r2SCAN+rVV10//rev-vdW-DF2 predicts that HfH(NH2)F* → HfHF* + NH2* on Hf/N-terminated HfN(100) (remark: this method puts whole depositions too far uphill) has a ΔE_r (each adsorbed species calculated separately) of 0.79 eV.

r2SCAN+rVV10 gives the reaction O-AlMeCl* + H → O-AlMe* + HCl (ligand's removal by a hydrogen atom; following O-H* + AlMe2Cl → O-AlMeCl* + CH4; the grafted Al is bonded to one O and one OH of the surface) on (101) surface of α-cristobalite SiO2 with 4.9 Q³ silanols per nm² (cell area 1.63 nm²) (remark: not checked against measurements) an E(separated products) − E(separated reactants) of 1.03 eV, an energy of reaction with all products still adsorbed, relative to the isolated reactants of 0.72 eV and a desorption energy of the gaseous byproduct of 0.31 eV.

r2SCAN+rVV10//rev-vdW-DF2 predicts that the reaction Ir(EtCp)(cod)* → Ir(cyclo[C(CH2CH2)CHCHCHCH])(cod)* + H* on Ir(100) (cod: 1,5-cyclooctadiene) (remark: this method puts whole depositions too far uphill; an adsorbate's ring lies on the surface, and has nearly left its metal) has a ΔE_r (each adsorbed species calculated separately) of -3.81 eV.

rev-vdW-DF2 gives breakdown of CF3C(O)CC(CF)O already adsorbed on rhodium (100) into CF3C(O)CCO* and CF* (remark: not checked against measurements) a ΔE_r (each adsorbed species calculated separately) of -0.49 eV.

optB88-vdW//rev-vdW-DF2 predicts that the reaction cyclo[CH2CH2CHCHCH]* → CpH* + H* on Al/Ru-terminated RuAl(110) (remark: not checked against measurements) has a ΔE_r (each adsorbed species calculated separately) of -0.44 eV.

rev-vdW-DF2 gives CH3CH2I* → CH3CHI* + H* on Mo(110) already carrying 5.3 × 10¹⁴ I adatoms/cm² (supercell area of 1.12 nm²) (remark: not checked against measurements; the layer rearranges into a higher form than its reference, and a lower one may exist) a ΔE_r (each adsorbed species calculated separately) of 0.47 eV.

RPBE//rev-vdW-DF2 gives cleavage of hydrogen from surface-bound CH2CHCHCH, with CHCHCHCH and H both staying adsorbed, on Ni2Al3(10-11) terminated by aluminum (remark: not checked against measurements) a ΔE_r (each adsorbed species calculated separately) of 0.30 eV.